Computed values

When the P(Si)-Hᵢ associate in beta-N₄Si₃ (charge -1, spin 1/2, about C1 symmetry, nucleus: N with 2 Si at 1.65 to 1.66 Å, 2.51 Å from the atom with the most spin) is calculated with PBEsol on HSE06 geometries (remark: this charge is never the stable one), the isotropic part of the nitrogen-14 hyperfine tensor is 25.5 MHz, the nitrogen-14 anisotropic hyperfine parameter (A∥ − a)/2 is 4.22 MHz, the ¹⁴N nuclear quadrupole coupling constant is -1.18 MHz and the site spin magnetisation (Voronoi-cell integration) is 0.098 electrons.

When Li on Ga's site in wurtzite GaN (P63mc) (charge -1, spin 1/2, about C3v symmetry, nucleus: N with 4 Ga at 1.95 to 1.96 Å, 2.98 Å from the atom with the most spin, mean of 3 alike) is calculated with r2SCAN on HSE06 geometries (remark: in a test radical the isotropic part was over 25% off the all-electron value), the isotropic part of the nitrogen-14 hyperfine tensor is 4.65 MHz and the nitrogen-14 anisotropic hyperfine parameter (A∥ − a)/2 is 2.71 MHz.

When Fe(Si) in sinoite (N₂OSi₂) (charge +1, spin 3/2, about C1 symmetry, nucleus: N with 2 Si at 1.75 to 1.76 Å and 1 Fe at 1.79 Å, 1.79 Å from the atom with the most spin) is calculated with DD-PBE0 on HSE06 geometries (remark: the ground state is unsure), the isotropic part of the nitrogen-14 hyperfine tensor is 2.68 MHz, the nitrogen-14 anisotropic hyperfine parameter (A∥ − a)/2 is -7.02 MHz, the ¹⁴N nuclear quadrupole coupling constant is 3.27 MHz and the site spin magnetisation (Voronoi-cell integration) is -0.203 electrons.

When Nᵢ in wurtzite AlN (P6₃mc) (charge +2, spin 1/2, about C1 symmetry, nucleus: N with 1 N at 1.19 Å and 1 Al at 1.93 Å, part of the defect and with the most spin) is calculated with r2SCAN on HSE06 geometries (remark: in a test radical the isotropic part was over 25% off the all-electron value), the isotropic part of the nitrogen-14 hyperfine tensor is 32.9 MHz and the nitrogen-14 anisotropic hyperfine parameter (A∥ − a)/2 is 32.2 MHz.